We ran r²SCAN+rVV10 on barium carbodiimide (Immm, orthorhombic) and found that its volume is 18.8 Å³ per atom.
When CsNb₂HO₅ (Pna2₁, orthorhombic) is calculated with HSE06, the computed band gap is 3.57 eV.
We ran r²SCAN on La₂NiN (lanthanum nickel nitride) (Cmcm, orthorhombic) and found that its formation energy is -0.89 eV per atom.
When aluminium triiodide (P2₁/c, monoclinic) is calculated with r²SCAN+rVV10, the highest vibration at Γ, without the longitudinal shift is 419 cm⁻¹, the strongest Raman line between 120 and 400 cm⁻¹ is 131 cm⁻¹, the scattering efficiency of the strongest Raman line between 120 and 400 cm⁻¹ is 681.4 10⁻⁹ per cm and steradian, the scattering efficiency of all the Raman lines between 120 and 400 cm⁻¹, longitudinal ones aside is 757.0 10⁻⁹ per cm and steradian and the share of the strongest Raman line between 120 and 400 cm⁻¹ in the spectrum's area is 36 %.